{"formula": "Cs4RhO4", "sg": "C2/m, #12", "xc": "HSE06", "calculated widest gap near the Fermi level [eV]": 2.389, "calculated gap between filled and empty levels [eV]": 2.389, "largest spin moment on one atom [μB]": 1.534}
{"formula": "ordered PdTe1.25S0.75", "sg": "P3m1, #156", "case": "neutral palladium vacancy (site 4 of 4), relative to the pure elements, supercell of 36 atoms", "xc": "PET-OMat-S (machine-learned potential)", "remark": "doubtful: it includes the strain energy of another functional's geometry", "formation energy [eV]": 1.01}
{"formula": "LiBaP", "sg": "P63/mmc", "case": "neutral Li vacancy, 24-atom cell", "xc": "LAK", "calculated widest gap near the Fermi level [eV]": 1.534, "calculated gap between filled and empty levels [eV]": 0.000}
{"formula": "ZrMn6GaGe5", "sg": "P-6m2, #187", "case": "substitutional silicon impurity at the germanium site (site 4 of 4), substituted fraction x = 1/15", "xc": "r2SCAN", "substitution energy [eV]": -0.11}
{"formula": "RhPd2Cu5", "sg": "I4/mmm, #139", "xc": "HSE06", "density of states within about 0.4 eV of the Fermi level [states/eV per atom]": 0.450}
{"formula": "InAl5P2As4", "sg": "P3m1", "case": "neutral In vacancy, 48-atom cell", "xc": "RS-DDH", "remark": "doubtful: the moment doesn't fit the electron count, so bands are partly filled on this k-mesh", "calculated widest gap near the Fermi level [eV]": 0.543, "calculated gap between filled and empty levels [eV]": 0.000, "net spin moment of the cell [μB]": 1.5, "largest spin moment on one atom [μB]": 0.331}
{"formula": "YNi2Zn4", "sg": "I4/mmm, #139", "case": "(101) slab, film 11.7 angstroms in thickness", "xc": "LDA", "density of states within about 0.2 eV of the Fermi level [states/eV per atom]": 0.620}
{"formula": "HfIrNi", "sg": "P2_1/m, #11", "xc": "PBEsol", "volume [Å³/atom]": 15.4}
{"formula": "Ti3Pt", "sg": "Pm-3n", "case": "Nb substituting for Ti, 1 in 24", "xc": "PET-OMAD-S (machine-learned potential)", "substitution energy [eV]": 0.23}
{"formula": "ZrInSeS", "sg": "R3m, #160", "case": "(11-20) slab, film 3.6 angstroms in thickness", "xc": "optB86b-vdW", "work function [eV]": 4.39}
{"formula": "Zr4Fe2As3", "sg": "Amm2", "xc": "LDA", "magnetic moment [μB/atom]": 0.33}
{"formula": "Na3Sn2F6Cl", "sg": "R-3c, #167", "xc": "HSE06", "remark": "doubtful: it includes the strain energy of another functional's geometry", "formation energy [eV/atom]": -2.45}
{"formula": "anti-ThCr2Si2-type La2BiO2", "case": "substitutional chlorine impurity at the oxygen site, substituted fraction x = 1/10", "xc": "HSEsol", "remark": "doubtful: the average over energy may be far from the value at the Fermi level itself, and can even change the other way", "density of states within about 0.4 eV of the Fermi level [states/eV per atom]": 0.074}
{"formula": "Li2BaAs2", "sg": "I4/mmm, #139", "case": "(100) slab, film 9.0 angstroms in thickness", "xc": "HSE03", "calculated smallest direct gap [eV]": 0.631}
{"formula": "VAlO3", "sg": "P21/m", "case": "(100) surface, 19.6 Å film", "xc": "PBEsol+U", "remark": "not the ground state", "ionization potential [eV]": 5.57}
{"formula": "Cu4In", "sg": "Imma, #74", "xc": "r2SCAN", "lattice constant a [Å]": 4.082, "lattice constant b [Å]": 5.272, "lattice constant c [Å]": 12.49, "density [g/cm³]": 9.120, "mean distance to the nearest neighbour [Å]": 2.511, "shortest distance between two atoms [Å]": 2.435}